θ-Al2O3 [C2/m], Cl substituting for O (site 2 of 3), 1 in 18
functional: PBE+D3(BJ)
remark: doubtful: it includes the strain energy of another functional's geometry
ΔE_sub: 7.31 eV

rhombohedral NaInS2 [R-3m], Cl at the S position, 1 in 14
functional: PBEsol
ΔE_sub: -0.04 eV

hexagonal LiCaSn [P-6m2], Cd at the Li position (3-fold site), 1 in 12
functional: r2SCAN
ΔE_sub: -0.17 eV

orthorhombic ordered TiSe0.5S0.5 [Imm2], Nb at the Ti position, 1 in 16
functional: r2SCAN
remark: doubtful: it includes the strain energy of another functional's geometry
ΔE_sub: 0.99 eV

trigonal Se [P3_121], substitutional Br atom, 1 in 27
functional: PBEsol+D3(BJ)
remark: doubtful: it includes the strain energy of another functional's geometry
ΔE_sub: 0.31 eV

trigonal WSiC2 [P3m1], B at the C position (next to 3 Si and 1 W), 1 in 18
functional: MACE-MPA-0 (machine-learned potential)
ΔE_sub: 1.00 eV

HfNb2CN2 [P-3m1], Zr substituting for Hf, 1 in 4
functional: PET-OMat-S (machine-learned potential)
ΔE_sub: 0.10 eV

chalcopyrite CaGeN2, Sb at the Ge position, 1 in 8
functional: MACE-MPA-0+D3(BJ) (machine-learned potential)
ΔE_sub: 1.66 eV

rhombohedral ordered Mg0.6Zn0.4O [R-3m], Ga at the Zn position, 1 in 8
functional: PBEsol
ΔE_sub: 0.90 eV

HgSe [P3221], Zn substituting for Hg, 1 in 12
functional: PBE
ΔE_sub: -0.59 eV

orthorhombic Zn2C [Pnnm], Co at the Zn position, 1 in 16
functional: AM05
remark: doubtful: it includes the strain energy of another functional's geometry
ΔE_sub: 0.23 eV

coesite (SiO2) [C2/c], B at the Si position (site 2 of 2), 1 in 8
functional: PBEsol
remark: doubtful
ΔE_sub: 4.17 eV

Bi3SbTe6, Se at the Te position (site 3 of 6) in a sheet, 1 in 12
functional: PBE
ΔE_sub: -0.24 eV

trigonal ordered HfS1.5Se0.5 [P3m1], As at the S position (site 3 of 3), 1 in 12
functional: vdW-DF-cx
remark: doubtful: it includes the strain energy of another functional's geometry
ΔE_sub: 2.75 eV

monoclinic ordered In0.25Ga0.75As [Cm], Si at the As position (site 1 of 8), 1 in 24
functional: r2SCAN
remark: doubtful: it includes the strain energy of another functional's geometry
ΔE_sub: 1.58 eV

monoclinic TaNbO5 [P2/m], Hf at the Ta position, 1 in 4
functional: PET-MAD-S 1.6 (machine-learned potential)
ΔE_sub: 0.14 eV

trigonal ordered W0.5Mo0.5SSe [P3m1], Br at the S position (next to 3 Mo), 1 in 8
functional: PET-OMat-S+D3(BJ) (machine-learned potential)
ΔE_sub: 0.86 eV

Li3AsO4 [Pmn21], N substituting for O (site 3 of 3), 1 in 16
functional: PBE
remark: doubtful: it includes the strain energy of another functional's geometry
ΔE_sub: 5.17 eV

Ga4TeSeS2 [P3m1], Si substituting for Ga (site 4 of 4), 1 in 16
functional: vdW-DF-cx
remark: doubtful: it includes the strain energy of another functional's geometry
ΔE_sub: 1.41 eV

A15 Nb3Ge [Pm-3n], W substituting for Nb, 1 in 24
functional: MACE-MPA-0 (machine-learned potential)
ΔE_sub: 0.35 eV

rhombohedral ordered Ge1.5Si1.5C [R3m], As at the Si position (next to 3 C and 1 Si), 1 in 12
functional: PW91
remark: doubtful: it includes the strain energy of another functional's geometry
ΔE_sub: 0.95 eV

cubic In4AsN3 [P-43m], Sn at the N position, 1 in 12
functional: LDA
remark: doubtful: it includes the strain energy of another functional's geometry
ΔE_sub: 1.06 eV

Cd2HgS3 [Imm2], Al substituting for Cd, under -0.75% of biaxial strain in the (001) plane, 1 in 10
functional: r2SCAN
remark: doubtful: it includes the strain energy of another functional's geometry
ΔE_sub: -0.49 eV

hexagonal InTe [P6_3/mmc], Cd at the In position, under -1.2% of biaxial strain in the (0001) plane, 1 in 16
functional: PET-OMat-S+D3(BJ) (machine-learned potential)
ΔE_sub: 0.42 eV

trigonal HfO2 [P-3m1], F at the O position, 1 in 18
functional: LDA
remark: doubtful: it includes the strain energy of another functional's geometry
ΔE_sub: 1.44 eV

trigonal ordered Mg0.5Zn0.5O [P3m1], N at the O position (next to 3 Mg and 1 Zn), 1 in 18
functional: PBE
ΔE_sub: 5.71 eV

BeGeP2 [I-42d], Li substituting for Be, 1 in 8
functional: PBEsol
ΔE_sub: 1.22 eV

tetragonal Ni3Fe [I4/mmm], Au at the Ni position (site 1 of 2), 1 in 24
functional: r²SCAN+rVV10
remark: doubtful: it includes the strain energy of another functional's geometry
ΔE_sub: 0.71 eV

monoclinic InGa5P3As3 [Pm], Ge at the P position (site 2 of 3), 1 in 6
functional: PET-OMat-S (machine-learned potential)
ΔE_sub: 1.16 eV

orthorhombic NiSi [Pmmn], Ge at the Si position, 1 in 16
functional: r2SCAN
ΔE_sub: 0.68 eV

orthorhombic ordered Ga0.5Al0.5As0.5Sb0.5 [Pmm2], Ge at the Sb position, under -3% of biaxial strain in the (001) plane ({001} on the underlying tetragonal axes), 1 in 8
functional: SevenNet-l3i5 (machine-learned potential)
ΔE_sub: 0.08 eV

hexagonal ordered Ta0.5Nb0.5C [P-6m2], W at the Nb position, 1 in 9
functional: optB88-vdW
remark: doubtful: it includes the strain energy of another functional's geometry
ΔE_sub: 0.20 eV